Relaxed structures from a DFT study of Cu on Al's site at the Al core of the 30° Shockley partial in AlSb (F-43m)

They can include metastable forms and reference structures, such as a clean host or a free molecule. Learned potentials proposed many of the starting structures, and made any amorphous part.

The defect in the dipole's cell (Al287CuSb288), relaxed in r2SCAN:
576
Lattice="23.3494 -21.4254 1.0394 22.1577 21.4254 -0.9375 0 0 17.4789" pbc="T T T"
Sb 13.61 10.282 -0.427
Al 31.297 11.134 -0.324
Al 16.141 11.195 -0.31
Sb 16.16 13.905 -0.315
Sb 18.73 6.692 -0.224
Sb 26.31 6.667 -0.178
Al 21.262 7.566 -0.182
Al 28.824 7.553 -0.231
Sb 21.233 10.24 -0.199
Sb 28.791 10.225 -0.238
Al 23.758 11.124 -0.188
Al 18.722 14.718 -0.179
Al 26.279 14.689 -0.177
Al 26.382 3.995 -0.116
Sb 23.761 13.799 -0.148
Sb 18.815 17.391 -0.052
Sb 26.306 17.365 -0.091
Al 23.998 0.433 0.036
Al 16.574 0.461 0.044
Al 21.35 18.293 -0.032
Sb 14.12 -0.487 0.135
Al 29.278 -3.118 0.237
Al 14.143 -3.17 0.3
Sb 34.478 -3.882 0.374
Al 11.688 -6.872 0.505
Al 34.455 -6.584 0.491
Sb 11.715 -4.241 0.511
Sb 9.139 -7.636 0.646
Al 6.65 -3.15 0.777
Al 37.039 -3.018 0.855
Sb 6.704 -0.456 0.935
Al 4.256 0.489 1.05
Sb 44.91 -0.453 1.175
Al 42.414 0.465 1.251
Sb 4.613 3.146 1.325
Sb 37.204 -0.381 1.398
Al 7.181 4.018 1.395
Sb 7.242 6.698 1.492
Al 37.578 4.08 1.646
Sb 37.623 6.741 1.674
Al 9.792 7.56 1.693
Al 12.345 11.191 1.741
Sb 12.441 3.081 1.821
Sb 35.07 3.267 1.834
Al 32.585 7.617 1.821
Sb 32.569 10.277 1.84
Al 14.968 4.017 1.943
Sb 14.909 6.698 1.852
Sb 30.092 6.679 1.947
Al 17.441 7.597 1.935
Sb 17.418 10.284 1.893
Sb 10.441 -0.67 2.001
Al 30.154 4.003 2.017
Sb 22.527 6.672 2.011
Al 25.049 7.556 2.007
Sb 25.016 10.229 1.994
Al 19.961 11.14 1.977
Al 27.534 11.113 1.955
Sb 19.975 13.817 2.013
Sb 27.526 13.785 1.989
Al 22.507 14.702 2.042
Sb 32.744 -0.446 2.128
Sb 20.075 3.117 2.06
Sb 27.649 3.106 2.072
Al 22.598 3.999 2.077
Sb 22.569 17.377 2.149
Al 25.092 18.283 2.122
Sb 25.298 -0.46 2.217
Al 20.238 0.448 2.24
Al 27.808 0.434 2.183
Sb 17.731 -0.449 2.289
Al 12.824 0.453 2.251
Sb 20.409 -18.285 2.417
Al 22.929 -17.384 2.37
Sb 22.998 -14.71 2.449
Al 22.992 -6.688 2.445
Sb 22.929 -4.014 2.37
Al 17.877 -3.123 2.402
Al 25.453 -3.13 2.372
Al 17.975 -13.807 2.519
Al 25.525 -13.819 2.454
Sb 17.979 -11.136 2.541
Sb 25.551 -11.142 2.481
Al 28.084 -10.254 2.523
Al 20.495 -10.249 2.488
Sb 20.471 -7.576 2.466
Sb 28.077 -7.577 2.49
Sb 15.378 -4.034 2.5
Sb 30.575 -4.005 2.464
Al 33.106 -3.072 2.504
Al 15.422 -6.71 2.554
Al 30.612 -6.682 2.563
Al 10.405 -3.285 2.624
Al 35.056 0.727 2.634
Sb 33.168 -11.168 2.676
Al 12.938 -10.295 2.685
Sb 12.924 -7.632 2.716
Sb 35.716 -7.537 2.712
Al 7.879 -6.76 2.846
Al 38.263 -6.673 2.938
Sb 7.891 -4.094 2.91
Sb 38.327 -3.995 3.04
Al 8.166 0.459 3.006
Al 40.892 -3.132 3.17
Sb 3.087 -0.459 3.243
Al 0.595 0.461 3.311
Sb 41.159 -0.465 3.41
Al 38.662 0.408 3.536
Sb 8.502 3.086 3.563
Sb 38.806 3.106 3.78
Al 11.079 3.917 3.939
Sb 11.075 6.622 3.908
Al 36.368 7.605 3.881
Al 33.865 4.18 4.03
Sb 33.828 6.818 4.013
Al 13.609 7.564 4.016
Sb 13.61 10.258 3.951
Al 31.312 11.133 4.048
Sb 18.719 6.688 4.135
Al 28.833 7.566 4.136
Sb 28.799 10.238 4.131
Al 16.149 11.149 4.082
Sb 16.172 13.832 4.098
Sb 16.253 3.119 4.169
Sb 31.424 3.106 4.187
Al 18.788 4.011 4.221
Sb 26.319 6.671 4.19
Al 21.253 7.565 4.184
Sb 21.229 10.241 4.163
Al 23.756 11.127 4.179
Sb 23.768 13.805 4.215
Al 18.714 14.704 4.204
Al 26.291 14.696 4.189
Al 31.521 0.41 4.339
Sb 23.873 3.109 4.272
Al 26.385 3.997 4.251
Sb 18.77 17.379 4.321
Sb 26.346 17.377 4.276
Al 21.308 18.282 4.343
Sb 21.535 -0.452 4.413
Sb 29.02 -0.461 4.41
Al 24.041 0.438 4.395
Al 16.407 0.454 4.44
Sb 24.169 -18.287 4.55
Al 21.659 -3.124 4.546
Al 19.149 -17.395 4.619
Al 26.705 -17.382 4.558
Sb 26.784 -14.707 4.643
Al 21.735 -13.821 4.642
Sb 24.26 -7.578 4.639
Sb 19.149 -4.019 4.583
Sb 26.733 -4.022 4.579
Al 29.262 -3.123 4.617
Sb 13.879 -0.469 4.561
Sb 19.217 -14.717 4.688
Al 29.323 -13.819 4.707
Sb 21.752 -11.144 4.67
Sb 29.361 -11.137 4.722
Al 16.722 -10.259 4.738
Al 24.277 -10.254 4.662
Sb 16.699 -7.589 4.723
Al 19.21 -6.692 4.653
Al 26.79 -6.695 4.661
Al 14.101 -3.14 4.675
Sb 14.217 -11.165 4.839
Al 31.902 -10.245 4.837
Sb 31.918 -7.551 4.775
Sb 34.484 -3.9 4.765
Al 11.631 -6.703 4.885
Al 34.454 -6.606 4.869
Sb 11.595 -4.004 4.896
Sb 9.134 -7.623 5.017
Al 6.714 -3.157 5.142
Sb 6.978 -0.473 5.246
Al 37.065 -3.097 5.254
Al 35.114 0.715 5.251
Al 4.448 0.455 5.383
Sb 44.825 -0.462 5.569
Sb 37.428 -0.476 5.739
Al 42.327 0.448 5.655
Sb 4.64 3.128 5.686
Al 7.196 4.005 5.745
Sb 7.249 6.688 5.85
Al 37.605 4.074 5.987
Sb 37.631 6.735 6.045
Al 9.795 7.553 6.057
Al 12.343 11.18 6.113
Sb 12.399 3.05 6.215
Sb 35.114 3.23 6.155
Sb 14.897 6.669 6.229
Al 32.583 7.62 6.228
Sb 32.568 10.279 6.227
Al 14.944 3.985 6.324
Sb 30.089 6.681 6.317
Al 17.439 7.559 6.31
Sb 17.429 10.236 6.271
Al 19.962 11.124 6.347
Al 27.53 11.108 6.325
Sb 20.077 3.122 6.425
Sb 27.643 3.107 6.442
Al 22.6 4.002 6.444
Al 30.147 4.006 6.352
Sb 22.525 6.674 6.376
Al 25.048 7.555 6.371
Sb 25.012 10.228 6.361
Sb 19.987 13.801 6.379
Sb 27.518 13.779 6.363
Al 22.513 14.697 6.407
Sb 32.957 -0.393 6.483
Sb 22.567 17.374 6.504
Al 25.092 18.287 6.475
Sb 17.758 -0.454 6.589
Sb 25.274 -0.461 6.609
Al 27.777 0.434 6.585
Al 20.256 0.451 6.57
Al 22.908 -17.39 6.745
Sb 22.921 -4.017 6.745
Al 25.441 -3.132 6.743
Sb 20.385 -18.299 6.79
Sb 22.987 -14.714 6.821
Al 25.514 -13.814 6.826
Sb 20.468 -7.576 6.843
Al 22.988 -6.69 6.819
Sb 15.381 -4.041 6.841
Sb 30.59 -3.988 6.832
Al 17.879 -3.127 6.756
Al 12.666 0.43 6.804
Al 17.98 -13.807 6.889
Sb 17.98 -11.137 6.917
Sb 25.547 -11.138 6.851
Al 20.495 -10.25 6.861
Al 28.082 -10.25 6.896
Sb 28.081 -7.57 6.86
Al 15.428 -6.715 6.91
Al 30.618 -6.67 6.935
Al 33.126 -3.046 6.883
Sb 33.167 -11.176 7.046
Al 12.94 -10.304 7.026
Sb 12.928 -7.641 7.014
Sb 35.709 -7.55 7.092
Al 7.871 -6.772 7.226
Al 10.378 -3.282 7.198
Al 38.259 -6.701 7.327
Sb 7.869 -4.11 7.316
Sb 38.296 -4.026 7.476
Sb 3.124 -0.453 7.537
Al 40.857 -3.147 7.562
Al 0.622 0.456 7.629
Al 8.005 0.486 7.56
Sb 10.372 -0.664 7.811
Sb 41.062 -0.471 7.832
Al 38.557 0.449 7.996
Sb 8.464 3.115 7.954
Sb 38.781 3.126 8.166
Al 11.056 3.931 8.322
Sb 11.065 6.629 8.282
Al 36.37 7.591 8.255
Sb 13.61 10.253 8.322
Al 33.87 4.036 8.378
Sb 33.858 6.71 8.375
Al 13.603 7.561 8.387
Al 16.158 11.119 8.447
Al 31.296 11.13 8.422
Sb 16.275 3.118 8.538
Sb 31.388 3.131 8.546
Sb 18.727 6.691 8.515
Al 28.823 7.553 8.507
Sb 21.23 10.24 8.538
Sb 28.79 10.224 8.501
Al 23.755 11.123 8.55
Sb 16.198 13.79 8.452
Al 31.623 0.471 8.641
Sb 23.866 3.106 8.643
Al 18.798 4.018 8.593
Al 26.381 3.996 8.621
Sb 26.307 6.668 8.56
Al 21.259 7.566 8.555
Sb 23.759 13.798 8.588
Al 18.727 14.692 8.566
Al 26.276 14.688 8.56
Sb 26.305 17.363 8.644
Sb 29.108 -0.451 8.749
Sb 18.783 17.365 8.685
Al 21.322 18.277 8.709
Sb 21.484 -0.451 8.792
Al 23.996 0.434 8.773
Al 16.573 0.46 8.783
Sb 24.172 -18.293 8.911
Al 26.709 -17.389 8.915
Sb 26.73 -4.016 8.943
Al 21.644 -3.123 8.917
Sb 14.119 -0.488 8.874
Al 19.14 -17.408 8.999
Sb 26.783 -14.713 9.003
Al 21.729 -13.827 9.015
Sb 21.753 -11.149 9.041
Al 24.276 -10.256 9.034
Sb 24.262 -7.58 9.008
Al 19.195 -6.692 9.026
Al 26.79 -6.691 9.029
Sb 19.131 -4.016 8.955
Al 14.144 -3.171 9.04
Al 29.258 -3.12 8.974
Sb 19.212 -14.728 9.061
Al 29.325 -13.834 9.07
Sb 29.358 -11.15 9.09
Al 16.708 -10.263 9.11
Sb 16.681 -7.589 9.098
Sb 31.908 -7.56 9.146
Sb 14.196 -11.159 9.213
Al 31.896 -10.253 9.206
Al 11.687 -6.873 9.245
Al 34.442 -6.613 9.247
Sb 34.448 -3.912 9.156
Sb 11.715 -4.242 9.251
Sb 9.138 -7.638 9.388
Al 6.649 -3.151 9.514
Al 37.02 -3.139 9.707
Sb 6.701 -0.457 9.675
Al 4.252 0.486 9.788
Sb 44.891 -0.467 9.919
Al 42.383 0.428 9.996
Sb 37.226 -0.475 10.147
Sb 4.612 3.143 10.064
Al 7.179 4.015 10.134
Sb 7.239 6.694 10.232
Al 37.583 4.023 10.404
Sb 37.627 6.697 10.424
Al 9.79 7.555 10.433
Al 12.341 11.184 10.48
Sb 12.441 3.077 10.562
Sb 35.073 3.209 10.579
Sb 14.91 6.691 10.597
Al 32.59 7.6 10.563
Sb 32.571 10.264 10.583
Sb 10.44 -0.671 10.737
Al 14.968 4.012 10.686
Sb 22.524 6.673 10.75
Sb 30.091 6.677 10.685
Al 17.447 7.577 10.689
Al 25.046 7.556 10.745
Sb 25.013 10.23 10.732
Sb 17.43 10.255 10.658
Al 19.966 11.132 10.722
Al 27.531 11.113 10.694
Sb 27.524 13.784 10.728
Sb 20.073 3.118 10.801
Sb 27.647 3.104 10.809
Al 22.596 4 10.816
Al 30.152 4.002 10.75
Sb 19.984 13.808 10.759
Al 22.512 14.697 10.784
Sb 32.755 -0.46 10.89
Al 27.804 0.432 10.914
Sb 22.571 17.372 10.878
Al 25.092 18.282 10.856
Sb 25.294 -0.461 10.952
Sb 17.729 -0.449 11.028
Al 20.236 0.449 10.979
Al 12.823 0.45 10.991
Al 22.912 -17.399 11.112
Sb 22.924 -4.017 11.109
Al 17.877 -3.123 11.142
Al 25.445 -3.132 11.111
Sb 20.391 -18.316 11.159
Sb 22.987 -14.723 11.189
Al 25.516 -13.827 11.195
Sb 25.543 -11.15 11.221
Al 20.491 -10.257 11.228
Sb 20.468 -7.582 11.206
Sb 28.066 -7.584 11.229
Al 22.987 -6.692 11.185
Sb 15.378 -4.035 11.24
Sb 30.539 -4.009 11.194
Al 17.97 -13.823 11.26
Sb 17.975 -11.15 11.282
Al 28.076 -10.26 11.264
Al 15.421 -6.712 11.293
Al 30.599 -6.684 11.304
Al 33.07 -3.102 11.289
Sb 33.165 -11.175 11.416
Al 12.937 -10.299 11.424
Al 10.403 -3.286 11.362
Al 35.104 0.665 11.399
Sb 12.923 -7.634 11.455
Sb 35.72 -7.55 11.457
Al 7.876 -6.759 11.585
Sb 7.89 -4.094 11.648
Al 38.284 -6.714 11.651
Al 8.167 0.459 11.743
Sb 38.282 -4.076 11.912
Al 40.846 -3.201 11.929
Sb 3.086 -0.46 11.981
Al 0.592 0.456 12.047
Sb 41.158 -0.524 12.173
Al 38.64 0.257 12.326
Sb 8.504 3.087 12.302
Sb 38.785 3.002 12.549
Sb 11.077 6.625 12.648
Al 36.368 7.593 12.615
Al 11.08 3.919 12.68
Sb 13.612 10.265 12.692
Al 33.868 4.139 12.771
Sb 33.834 6.785 12.755
Al 13.61 7.568 12.758
Al 31.31 11.133 12.783
Al 16.151 11.151 12.832
Sb 16.181 13.837 12.837
Sb 16.255 3.118 12.912
Sb 31.41 3.106 12.925
Sb 18.722 6.684 12.89
Sb 26.317 6.67 12.927
Al 21.255 7.563 12.928
Al 28.831 7.565 12.874
Sb 21.233 10.238 12.909
Sb 28.797 10.237 12.869
Al 23.759 11.126 12.921
Al 26.292 14.697 12.929
Sb 23.871 3.108 13.01
Al 18.79 4.007 12.968
Al 26.383 3.996 12.988
Sb 23.771 13.804 12.958
Al 18.725 14.701 12.95
Sb 26.348 17.377 13.011
Sb 29 -0.468 13.144
Al 24.037 0.437 13.131
Al 31.493 0.413 13.068
Sb 18.799 17.374 13.061
Al 21.327 18.279 13.077
Sb 21.533 -0.454 13.151
Al 16.407 0.453 13.181
Sb 24.169 -18.291 13.286
Al 26.705 -17.383 13.296
Sb 19.148 -4.022 13.323
Sb 26.721 -4.027 13.32
Al 21.658 -3.126 13.287
Sb 13.879 -0.469 13.302
Al 19.122 -17.44 13.364
Sb 19.201 -14.751 13.428
Sb 26.784 -14.706 13.382
Al 21.721 -13.84 13.382
Al 29.324 -13.816 13.446
Sb 21.744 -11.159 13.409
Al 24.269 -10.263 13.402
Sb 24.253 -7.586 13.378
Al 19.208 -6.696 13.393
Al 26.783 -6.701 13.402
Sb 34.555 -3.828 13.446
Al 14.1 -3.14 13.414
Al 29.248 -3.131 13.356
Sb 29.364 -11.133 13.461
Al 16.719 -10.265 13.477
Sb 16.697 -7.593 13.462
Sb 31.926 -7.537 13.505
Sb 14.214 -11.174 13.576
Al 31.905 -10.232 13.572
Al 11.628 -6.701 13.622
Al 34.449 -6.525 13.573
Sb 11.594 -4.002 13.634
Sb 9.132 -7.623 13.755
Al 6.714 -3.155 13.879
Cu 37.049 -3.127 13.952
Sb 6.982 -0.471 13.984
Al 4.453 0.459 14.119
Al 35.092 0.66 14.068
Sb 44.835 -0.464 14.311
Al 42.339 0.444 14.392
Sb 4.645 3.132 14.423
Al 7.201 4.013 14.483
Sb 37.354 -0.629 14.579
Sb 7.256 6.697 14.588
Al 37.592 4.062 14.717
Sb 37.627 6.727 14.78
Al 9.803 7.571 14.793
Al 12.352 11.225 14.84
Sb 35.109 3.198 14.919
Sb 12.401 3.053 14.955
Sb 14.898 6.675 14.97
Al 32.58 7.618 14.958
Sb 17.428 10.254 15.024
Sb 32.567 10.278 14.96
Al 14.946 3.989 15.064
Al 30.141 4.008 15.093
Sb 22.529 6.672 15.118
Sb 30.086 6.683 15.054
Al 17.437 7.571 15.059
Al 25.05 7.554 15.112
Sb 25.014 10.227 15.102
Al 19.967 11.128 15.092
Al 27.532 11.109 15.065
Sb 19.991 13.803 15.127
Sb 27.519 13.779 15.104
Sb 32.897 -0.406 15.215
Sb 20.08 3.118 15.169
Sb 27.638 3.106 15.181
Al 22.602 4 15.185
Al 22.517 14.699 15.151
Sb 22.581 17.376 15.243
Al 25.102 18.288 15.214
Sb 17.759 -0.455 15.329
Sb 25.266 -0.464 15.347
Al 20.259 0.448 15.311
Al 27.765 0.433 15.32
Sb 20.395 -18.301 15.527
Al 22.915 -17.388 15.481
Sb 22.922 -4.019 15.487
Al 17.879 -3.128 15.496
Al 25.443 -3.134 15.488
Al 12.666 0.432 15.544
Sb 22.989 -14.713 15.559
Al 17.976 -13.815 15.624
Al 25.516 -13.813 15.565
Sb 25.549 -11.137 15.59
Al 20.493 -10.254 15.6
Al 28.084 -10.247 15.634
Sb 20.467 -7.58 15.582
Sb 28.084 -7.569 15.598
Al 15.427 -6.716 15.647
Al 22.987 -6.693 15.559
Sb 15.38 -4.041 15.58
Sb 30.595 -3.984 15.563
Al 33.146 -3.06 15.551
Sb 17.977 -11.143 15.654
Sb 12.926 -7.638 15.749
Al 30.622 -6.665 15.665
Sb 33.178 -11.154 15.78
Al 12.937 -10.301 15.758
Sb 35.71 -7.492 15.798
Al 10.377 -3.281 15.937
Al 7.872 -6.769 15.964
Al 38.238 -6.565 15.984
Sb 7.868 -4.108 16.055
Sb 38.351 -3.813 16.095
Al 40.926 -3.094 16.297
Sb 3.135 -0.451 16.274
Al 8.008 0.49 16.3
Al 0.638 0.463 16.364
Sb 10.373 -0.663 16.553
Sb 41.071 -0.423 16.581
Al 38.547 0.492 16.71
Sb 8.467 3.12 16.693
Sb 38.788 3.163 16.902
Sb 11.069 6.642 17.019
Al 36.363 7.607 16.983
Al 11.059 3.94 17.06
Al 33.858 4.059 17.114
Sb 33.851 6.729 17.11
Al 13.607 7.582 17.122
Sb 16.276 3.119 17.278
Sb 31.383 3.137 17.287
Al 18.799 4.018 17.333
Al 31.592 0.475 17.374
Sb 23.868 3.105 17.384
Sb 21.486 -0.453 17.533
Sb 29.088 -0.452 17.487
Sb 24.182 -18.286 17.647
Al 19.154 -17.395 17.731
Al 26.718 -17.383 17.652
Sb 26.79 -14.707 17.741
Sb 24.267 -7.576 17.747
Sb 19.132 -4.016 17.695
Sb 26.745 -4.014 17.686
Al 21.645 -3.124 17.658
Sb 19.216 -14.717 17.799
Al 21.734 -13.82 17.754
Al 29.332 -13.826 17.808
Sb 21.756 -11.144 17.779
Sb 29.366 -11.141 17.827
Al 16.709 -10.26 17.847
Al 24.28 -10.252 17.773
Sb 16.681 -7.586 17.835
Al 19.195 -6.691 17.764
Al 26.797 -6.689 17.769
Sb 14.193 -11.146 17.946
Al 31.905 -10.239 17.942
Sb 31.921 -7.544 17.879
